First-principles data

r2SCAN+rVV10 gives ZyALD (CpZr(NMe2)3) on clean Cu(100) (0.99 intact molecules per nm²) an adsorbate charge state from Bader charge analysis (net charge, electron gain negative) of -0.07 e and a change in surface work function due to the adsorbate of -1.69 eV. ωB97M-V//ωB97X-D3(BJ) gives the gas-phase dissociation TiCl3(hfac)⁺ → TiCl2(hfac)⁺ + Cl (hfac: hexafluoroacetylacetonato) (remark: not checked against measurements) a dissociation energy D_0 of 0.84 eV.